## Rh2ZnO5 in No. 9
r²SCAN results
density: 7.08 g/cm³
energy above competing phases: 108 meV/atom
cohesive energy: 4.34 eV/atom
states at Fermi level: 0.38 per eV per atom